{"formula": "La8Ir3RhAu3", "sg": "R-3m", "case": "neutral V(Ir) defect, 30-atom cell, chemical potentials of the pure elements", "xc": "MS0", "remark": "doubtful: it includes the strain energy of another functional's geometry", "defect formation enthalpy ΔHf [eV]": 1.18}
{"formula": "(100) Ca2Zr3O8 surface", "sg": "C2/m", "case": "10.5-Å-thick slab", "xc": "SG4", "conduction band minimum below the vacuum level [eV]": 0.73}